First-principles data

r2SCAN run on fluorite CaF2, vacancy-oxygen pair (Vac_F–O_F), +1 charge state, C_2v configuration finished: mean distance from O to 2 Ca neighbours (for the defect's O) = 2.302 Å, net spin moment = 1 μB